Calculated properties

Crystal & Symmetry & Functional & Remark & Highest zone-center phonon frequency [cm-1] \\
\hline
In4BP2Sb3 & C2, monoclinic & PET-OMat-S (machine-learned potential) & without LO-TO splitting & 390 \\
Ti2Mn2Ir2AlGe & P-4m2, tetragonal & PET-OMat-S (machine-learned potential) & without LO-TO splitting & 378 \\
TiNbW2Ru4Co8 & I4mm, tetragonal & SevenNet-l3i5 (machine-learned potential) & without LO-TO splitting & 283 \\
Mo3Pt2 & P63/mmc & SevenNet-0 (machine-learned potential) & without LO-TO splitting & 241 \\